Computed values

We ran r2SCAN on Sn on Hf's site next to a vacancy of O in monoclinic HfO2 [P21/c] (charge -2, on the O site with 3 Hf at 2.04 to 2.14 Å) (remark: the vacancy's electrons may be shared out unevenly) and found that its QTAIM charge of a single O atom 2.3 Å away from the defect centre is -1.29 e, its QTAIM charge of a single O atom 2.5 Å away from the defect centre is -1.29 e, its QTAIM charge of a single Hf atom 2.5 Å away from the defect centre is 2.37 e, its QTAIM charge of a single Hf atom 2.6 Å away from the defect centre is 2.36 e, its O Bader charge averaged over 2 atoms located 2.8 Å from the center of the defect is -1.31 e and its QTAIM charge of a single O atom 2.9 Å away from the defect centre is -1.31 e.
When a surface O atom (bonded to 2 Si, and to Hf of the adsorbate; level with the adsorbate-free surface's top heavy atom; one of 2 alike) beside the adsorbed product of the step HfCl4 → HfCl3* + Cl* on bare α-quartz SiO2(0001), closed by siloxane bridges (adsorbed at a surface density of 0.70 × 10¹⁴ per cm²) is calculated with r2SCAN on r2SCAN+rVV10 geometries (remark: the product may have lower forms), the Bader atomic charge q(O) in the electronic ground state is -1.62 e, the final-state Bader charge of O, including the core-hole charge is -0.92 e and the spread of initial-state O 1s binding-energy shifts over like sites (maximum minus minimum) is 0.24 eV.